Simulation summary

Compound  Symmetry  Functional  Mean distance from the Pd site to its 10 nearest neighbours [Å]
Pd2GeSi  P21/m  GGA-PBE  2.731
Co2Pd2GeSi3  Pm  GGA-PBEsol  2.631